{"compound": "underdense amorphous InGaZnO4 of density 5.53 g/cm³", "system": "24 Zn atoms, quenched structure 4, no defects", "method": "r2SCAN", "remark": "not checked against measurements; a learned potential made the glass", "initial-state Zn 1s core-level shift (CLS) from the mean binding energy of all Zn sites, averaged over the 22 with 4 O nearest neighbours [eV]": 0.04}